Calculated properties

DFT (r2SCAN) run on amorphous O₀.₅₇₁₄In₀.₁₄₂₉Ga₀.₁₄₂₉Zn₀.₁₄₂₉, native O interstitial (Oᵢ), site-averaged, EF − E_VBM = 0, O₂ molecules as the reservoir (remark: the same calculation in HSE06 failed its lab check; a learned potential made the glass) finished: defect formation energy (q = +1) = 0.84 eV, defect formation energy (q = 0) = 0.97 eV, defect formation energy (q = -1) = 1.87 eV, defect formation energy (q = -2) = 2.50 eV